Calculated properties

At the r²SCAN+rVV10 level, ABBF (NH$_{4}$Be$_{2}$(BO$_{3}$)F$_{2}$) (space group R3) shows a vibrational free energy (50 K) of 175 meV/atom, a vibrational free energy (100 K) of 175 meV/atom, a vibrational free energy (200 K) of 169 meV/atom, a vibrational free energy (298 K) of 160 meV/atom, a vibrational free energy (600 K) of 106 meV/atom and a vibrational free energy (1000 K) of -8 meV/atom. At the r2SCAN meta-GGA level, ZnBeGe$_{2}$N$_{4}$ (space group I$\bar{4}$) shows a vibrational free energy (50 K) of 88 meV/atom, a vibrational free energy (100 K) of 87 meV/atom, a vibrational free energy (200 K) of 82 meV/atom, a vibrational free energy (298 K) of 71 meV/atom, a vibrational free energy (600 K) of 6 meV/atom and a vibrational free energy (1000 K) of -132 meV/atom.